| crystal | functional | remark | log10 of the forward rate constant in s⁻¹ (200 °C) | log10 of the forward rate constant in s⁻¹ (300 °C) | log10 of the forward rate constant in s⁻¹ (400 °C) | log10 of the backward rate constant in s⁻¹ (300 °C, per site at unit coverages) |
|---|---|---|---|---|---|---|
| *CCHCH(O)CHCC → *CCHCH(O)CCC + *H over Ru(10-11) | harmonic transition-state theory on optB88-vdW//rev-vdW-DF2 | the same calculation in rev-vdW-DF2 missed its lab check on barriers | -1.7 | 1.0 | 3.0 | 3.0 |